Computed values

crystal; space group; case; functional; surface energy γ [J m-2]
ThRh3B; Pm-3m; (111) surface; r²SCAN+rVV10; 2.25
Ra₂Pd₂AuTl; Cm; (11-2) facet; r2SCAN; 0.52